[r2SCAN+rVV10 with HSE06 band edges] beta-PbO (Pbcm, orthorhombic), C-on-O substitution (C_O), in the growth that favours it most: ΔE_f(q = +4) with the Fermi energy at the VBM = -1.90 eV, ΔE_f(q = +3) with the Fermi energy at the VBM = -1.32 eV, ΔE_f(q = +2) with the Fermi energy at the VBM = 0.89 eV, ΔE_f(q = +1) with the Fermi energy at the VBM = 2.77 eV, ΔE_f(q = -1) with the Fermi energy at the VBM = 6.66 eV, ΔE_f(q = -2) with the Fermi energy at the VBM = 8.69 eV
[r2SCAN with HSE06 band edges] Pb5Ti5O14 (P1, triclinic), Cl-on-O substitution (Cl_O), site 1a at 0.42 0.78 0.89, in the growth that favours it most (remark: further charges may be stable): ΔE_f(q = +1) with the Fermi energy at the VBM = 1.54 eV, ΔE_f(q = 0) with the Fermi energy at the VBM = 2.58 eV
[r2SCAN with HSE06 band edges] Ag3BiCd2O6 (C2/m), Sn on Bi's site, in equilibrium with the phases into which the crystal would decompose: ΔE_f(q = 0) with the Fermi energy at the VBM = 1.31 eV, ΔE_f(q = -1) with the Fermi energy at the VBM = 1.57 eV
[r2SCAN with HSE06 band edges] antifluorite Mg2Sn (Fm-3m), interstitial H, in the growth that favours it most (remark: further charges may be stable): ΔE_f(q = +1) with the Fermi energy at the VBM = 1.69 eV, ΔE_f(q = -1) with the Fermi energy at the VBM = 1.92 eV
[r2SCAN with HSE06 band edges] CdSb-type ZnAs, Se-on-As substitution (Se_As), in the growth that favours it most: ΔE_f(q = +1) with the Fermi energy at the VBM = 0.89 eV, ΔE_f(q = 0) with the Fermi energy at the VBM = 1.69 eV, ΔE_f(q = -1) with the Fermi energy at the VBM = 2.21 eV
[r2SCAN+rVV10 with HSE06 band edges] Mg2TeSe (I-42d), Se vacancy, in the growth that favours it most (remark: further charges may be stable): ΔE_f(q = +2) with the Fermi energy at the VBM = -1.47 eV, ΔE_f(q = +1) with the Fermi energy at the VBM = 0.11 eV, ΔE_f(q = 0) with the Fermi energy at the VBM = 1.55 eV, ΔE_f(q = -1) with the Fermi energy at the VBM = 4.61 eV, ΔE_f(q = -2) with the Fermi energy at the VBM = 8.42 eV
[r2SCAN+rVV10 with HSE06 band edges] β-TeO2 (Pbca, orthorhombic), Al-on-Te substitution (Al_Te), in the growth that favours it most (remark: further charges may be stable): ΔE_f(q = 0) with the Fermi energy at the VBM = 2.63 eV, ΔE_f(q = -1) with the Fermi energy at the VBM = 3.52 eV
[r2SCAN+rVV10 with HSE06 band edges] Sr3AlSb3 (Cmce, orthorhombic), Co-on-Al substitution (Co_Al), in the growth that favours it most: ΔE_f(q = +2) with the Fermi energy at the VBM = 1.61 eV, ΔE_f(q = +1) with the Fermi energy at the VBM = 1.41 eV, ΔE_f(q = 0) with the Fermi energy at the VBM = 1.42 eV, ΔE_f(q = -1) with the Fermi energy at the VBM = 1.81 eV, ΔE_f(q = -2) with the Fermi energy at the VBM = 2.98 eV
[r2SCAN with HSE06 band edges] hexagonal Ga2S3 (P61, hexagonal), S monovacancy (V_S), site 6a at 0.0 0.35 0.87, in the growth that favours it most (remark: further charges may be stable): ΔE_f(q = +2) with the Fermi energy at the VBM = -0.39 eV, ΔE_f(q = +1) with the Fermi energy at the VBM = 1.03 eV, ΔE_f(q = 0) with the Fermi energy at the VBM = 1.46 eV
[r2SCAN with HSE06 band edges] PdP2 (C2/c, monoclinic), S-on-P substitution (S_P), in the growth that favours it most (remark: further charges may be stable): ΔE_f(q = +1) with the Fermi energy at the VBM = -0.01 eV, ΔE_f(q = 0) with the Fermi energy at the VBM = 0.98 eV, ΔE_f(q = -1) with the Fermi energy at the VBM = 2.27 eV
[r2SCAN+rVV10 with HSE06 band edges] Zn4TeSe3 (R3m), Te vacancy, in the growth that favours it most: ΔE_f(q = +2) with the Fermi energy at the VBM = 1.02 eV, ΔE_f(q = +1) with the Fermi energy at the VBM = 1.66 eV, ΔE_f(q = 0) with the Fermi energy at the VBM = 1.22 eV, ΔE_f(q = -1) with the Fermi energy at the VBM = 2.69 eV, ΔE_f(q = -2) with the Fermi energy at the VBM = 3.84 eV
[r2SCAN with HSE06 band edges] SrMgP3O2N5 (P21/c), Sr vacancy, in the growth that favours it most: ΔE_f(q = +2) with the Fermi energy at the VBM = 4.84 eV, ΔE_f(q = -1) with the Fermi energy at the VBM = 5.65 eV, ΔE_f(q = -2) with the Fermi energy at the VBM = 7.20 eV
[r2SCAN with HSE06 band edges] AgMgInF6 (P42nm), F vacancy, site 4c at 0.17 0.17 0.5, in the growth that favours it most (remark: further charges may be stable): ΔE_f(q = +1) with the Fermi energy at the VBM = 0.12 eV, ΔE_f(q = 0) with the Fermi energy at the VBM = 2.44 eV, ΔE_f(q = -1) with the Fermi energy at the VBM = 4.71 eV
[r2SCAN with HSE06 band edges] AgIn5S8 (F-43m), interstitial Ag, in the growth that favours it most: ΔE_f(q = +3) with the Fermi energy at the VBM = 0.77 eV, ΔE_f(q = +2) with the Fermi energy at the VBM = 0.31 eV, ΔE_f(q = +1) with the Fermi energy at the VBM = -0.18 eV, ΔE_f(q = 0) with the Fermi energy at the VBM = 0.76 eV
[r2SCAN with HSE06 band edges] Ca2MgO3 (P-3m1, trigonal), Li-on-Ca substitution (Li_Ca), in the growth that favours it most (remark: further charges may be stable): ΔE_f(q = +1) with the Fermi energy at the VBM = 1.91 eV, ΔE_f(q = 0) with the Fermi energy at the VBM = 1.12 eV, ΔE_f(q = -1) with the Fermi energy at the VBM = 2.19 eV
[r2SCAN+rVV10 with HSE06 band edges] orthorhombic GeS (Pnma), As on Ge's site, in the growth that favours it most: ΔE_f(q = +1) with the Fermi energy at the VBM = 0.30 eV, ΔE_f(q = 0) with the Fermi energy at the VBM = 1.50 eV, ΔE_f(q = -1) with the Fermi energy at the VBM = 2.45 eV